Simulation summary

According to HSE06 on r²SCAN geometries, a Zn atom (bonded to 5 O; to 4 O without the defect; 3.74 Å from the defect) at an O vacancy (charge +2; the missing O was bonded to 3 In and 1 Zn; nearest metals In at 2.2 Å, In at 2.4 Å, Zn at 2.5 Å, In at 2.5 Å and Zn at 3.1 Å) in amorphous InGaZnO4 (a-InGaZnO4) (remark: such values missed their lab check; a learned potential made the glass) has a zinc-67 quadrupolar coupling C_Q of 15.2 MHz.
At the DFT-PBEsol level, tetragonal (P42/nmc) ZrO2 with Sc on 6.25% of the cation sites and V on 6.25% of the cation sites (stress-free, one quasi-random Zr28Sc2V2O64 cell) (remark: the same calculation in r2SCAN+rVV10 missed its lab check; the tetragonal cell is distorted, and is tetragonal only on average; the cell is held, and may deform if free) shows an orientationally averaged static dielectric constant, clamped cell of 44.7, a smallest principal static relative permittivity, strain-clamped of 24.1, a middle eigenvalue of the static dielectric tensor at fixed strain of 45.1 and a largest principal static εr at constant strain of 64.9.
According to DFT-HSE06, the aluminum–gallium complex (Al_Si–Ga_Si) in diamond cubic silicon (S = 1/2 center, net charge -1, symmetry ~C3v) has a spin population summed over all Al atoms of 0.26 electrons, a spin population summed over all Ga atoms of 0.28 electrons and a spin population summed over all Si atoms of 0.47 electrons.
At the HSE06 on r²SCAN geometries level, an O atom (bonded to 1 In, 1 Ga and 1 Zn; 2.94 Å from the defect) at interstitial H (charge -1; as a hydroxyl; nearest metals Ga at 2.5 Å, Zn at 2.8 Å, In at 2.9 Å, Ga at 3.0 Å and Zn at 3.3 Å) in In-Ga-Zn oxide (amorphous, 1:1:2 metal atomic ratio) (remark: such values missed their lab check; a learned potential made the glass; metals trap two of the electrons, and in HSE06 such forms are almost never as stable as charge +1; includes a lasting rearrangement of the glass) shows a ¹⁷O NMR quadrupolar coupling parameter C_Q of 5.65 MHz.
At the r²SCAN+rVV10 level, the band of the antisymmetric Si-O stretch of O bonded to Hf and two Si (the lower in wavenumber of 2 such; one mode per cell) at the reacting site after the step HfCl4 → HfCl3* + Cl* on bare α-quartz SiO2(0001), closed by siloxane bridges (A_cell = 1.4 nm²) (remark: not checked against measurements; the product may have lower forms) shows an integrated IR absorption intensity per cell, polarised along the surface normal of 5.2 km/mol.
At the PBEsol + Boltzmann transport with a constant mean free path level, Ag3Sb (space group Pmmn) (r2SCAN structure, axes a < c < b) (remark: the same calculation in r2SCAN missed its lab check) shows an apparent Hall density at T = 295 K based on the magnitude of the average RH of 2.87 ×10²² cm⁻³ and a μH/λ at 295 K (mean free path λ in nm) of 0.968 cm²/(V s).
At the a collision-limit estimate on ωB97M-V//PBE0-D3(BJ) level, the gas-phase reaction Mn(CF3)(CO)5 → Mn(CF3)(CO)4 + CO (remark: not checked against measurements) shows a maximum possible log10 k∞ at 200 °C, k∞ in s⁻¹ of 2.3, a maximum possible log10 k∞ at 300 °C, k∞ in s⁻¹ of 4.9 and a maximum possible log10 k∞ at 400 °C, k∞ in s⁻¹ of 6.8.
At the DD-RSH-CAM level, a lanthanum atom occupying a scandium lattice site in cubic scandium oxide (space group Ia-3) (8a site, CN = 6 (O), d_avg = 2.12 Å) (remark: less sure for a partly filled d or f shell; the host's gap may be too wide) shows an E(+/0) - E_VBM of 1.41 eV and an E_CBM - E(+/0) of 5.87 eV.